Simulation summary

When the band of the bend of OH bonded to Si (mixed with the motion of the slab's own bonds; the 3rd highest in wavenumber of 3 such; one mode per cell) at the reacting site after the step Ge-O-H* + HfCl4 → Ge-O-HfCl3* + HCl (earlier: GeCl4 binds at O-H and loses Cl as HCl, then H2O replaces the grafted group's Cl with OH, releasing HCl (three times)) on α-cristobalite SiO2(101) with 4.9 single silanols per nm² (1.6 nm² cell) is calculated with PBEsol (remark: not checked against measurements; the product may have lower forms; less sure, as it couples to atoms that were held), the per-cell infrared absorption intensity for light polarized normal to the surface is 58 km/mol.